First-principles data

| formula | system | method | remark | shortest Ru–Ru distance between the molecule and the surface [angstrom] | z-position of the precursor Ru relative to the top heavy atom of the undisturbed layer [angstrom] | Bader net charge of the adsorbate [e] |
|---|---|---|---|---|---|---|
| bare Ru(0001) | bis(ethylcyclopentadienyl)ruthenium adsorbed on a full inhibitor layer of butyl(dimethylamino)dimethylsilane (bound by SiMe2(nBu)(NMe2) → SiC8H20N* + ½ H2; 1.9 per nm²), less one molecule per cell,, 1.57 nm² cell | r2SCAN+rVV10 | the inhibitors move aside, over an unknown barrier | 2.56 | -4.8 | -0.28 |